{"formula": "alpha-quartz SiO2", "case": "As_Si–F_O center", "xc": "HSE06", "E_bind (energy cost of separating the pair) for (As_Si-F_O)^{••} formed from As_Si^{•} + F_O^{•} [eV]": -1.06, "E_bind (energy cost of separating the pair) for (As_Si-F_O)^{×} formed from As_Si′ + F_O^{•} [eV]": 4.15, "E_bind (energy cost of separating the pair) for (As_Si-F_O)′′ formed from As_Si′ + F_O′ [eV]": 0.58}
{"formula": "K2NiF4-type Ca2GeO4", "xc": "r2SCAN", "calculated E_g [eV]": 4.03}